First-principles data

| crystal | symmetry | expt. | functional | ΔH_f [eV per atom] |
|---|---|---|---|---|
| tetragonal Li3CuS2 | P-4m2 | - | HSE | -1.17 |
| trigonal Ba3Hf2SbO9 | P3m1 | - | r²SCAN | -3.16 |
| LiMg2Sn2 | I4/mmm | - | r²SCAN | -0.15 |
| monoclinic CsC2O2 | C2/m | - | r2SCAN+rVV10 | -1.14 |
| monoclinic SrP2 | P21/c | - | r²SCAN | -0.95 |
| cubic caesium aluminium hydride (CsAlH4) | F-43m | CsAlH4 (phase not stated): formation enthalpy = -165 kJ/mol (298 K) | r²SCAN | -0.27 |
| triclinic TiTaH7As4O18 | P1 | - | r²SCAN | -1.58 |
| orthorhombic TlAsS4 | Pnc2 | - | rev-vdW-DF2 | -0.09 |